Calculated properties

wulfenite (PbMoO4) (I41/a), (001) surface, 6.0 Å film by r2SCAN meta-GGA => theoretical minimum direct band gap 3.608 eV
zinc-blende HgSe (F-43m), (1 1 0) surface, 11.1 Å thick by HSE06+D3(BJ) => theoretical minimum direct band gap 0.950 eV; vs lab value: bulk HgSe (F-43m): band gap = 0.0 eV (zero-gap material)